DFT results

Crystal & System & Method & Remark & Result \\
\hline
O vacancy near the interface of SiO2 on Si0.5Ge0.5(001) at the in-plane lattice constant of Si & 5.7 Å into the amorphous SiO2 from interface 1, total charge 0, reaction: Si-Si + H2 → Si-H + H-Si & DFT (r2SCAN) & one path at one site in one model; the reactants have a lower arrangement; not checked against measurements & energy of the initial state with respect to the neutral site plus free H2 0.56 eV \\
WCl5 adsorbed on bare GaN(10-10) & coverage 1.01 per nm², reacted: split into WCl4 (on Ga and N) and Cl (on Ga), 1 W-Cl bond opened & ωB97M-V//r²SCAN+rVV10 & not checked against measurements; other products may be lower & energy change on reactive adsorption of the gas-phase molecule (negative if exothermic) -4.91 eV \\
fluorine-terminated silicon (110) with one Si-F bond per top-layer atom & etch step (*Si)(*SiF)2SiF + F2(g) → (*Si)(*SiF)SiF2 + *SiF2 (F2 breaking the Si-Si chain bond), 1.25 nm² cell & HSE06-D3(BJ)//r²SCAN+rVV10 & its k-points omit Γ, so the gap may be too wide; the molecule's second half may instead land elsewhere or escape & theoretical bandgap of the thin slab with surface states in the adsorbed-product configuration 2.45 eV \\
reaction Ni(CH2CHCH2)(Cp)* → Ni(CH2CCH2)(Cp)* + H* on Ni-terminated δ-Ni2Si(100) (axes b < a < c) precovered with 1.9 CH2CHCH2 per nm² & 1.05 nm² cell & harmonic transition-state theory on rev-vdW-DF2 & this method missed its lab check on clean surfaces' barriers; the layer rearranges into a higher form than its reference, and a lower one may exist; close to its periodic image, so may depend on the cell's size; DFT didn't follow the whole path; may be too fast, as any rise to the separated fragments isn't counted & log10(sr) at 300 °C, with sr the reactive sticking coefficient without blocking by the layer 0.0 \\
one Rh interstitial in carbon-doped oxide (SiCOH) with one in four bridges being CH2 & charge +1, Fermi level at mid-gap, mean over cells' lowest sites & HSE06 on r²SCAN geometries & not checked against measurements; the glass is a bond-switching model & insertion energy relative to an isolated Rh atom -0.94 eV \\
Fe_4/F-TiN(111) (full F layer on the next N sites) & unreacted with the surface & RPBE & the same calculation in r2SCAN+rVV10 missed its lab check; rests on an intact structure that is metastable against reacting with the surface; an idealized termination & energy change on going from the flat-lying to the heaped or upright form -0.50 eV \\
reaction Si3H8* → SiH3SiH2SiH2* + H* on Si-terminated PtSi(011) (axes b < a < c) precovered with 3.8 CH2CHCH2 per nm² & 1.58 nm² cell & optB88-vdW//rev-vdW-DF2 & not checked against measurements & energy change of the surface reaction, each species adsorbed on its own -0.73 eV \\
5-fold site on the CrF3(01-12) surface & reaction Cr* + F* + Sn(acac)2(g) → Cr(acac)* + SnF(acac)(g) at a top Cr atom (originally bonded to 5 F), 1.27 nm² cell & ωB97M-V//r²SCAN+rVV10 & not checked against measurements & ΔE_uptake of the ligand -1.72 eV \\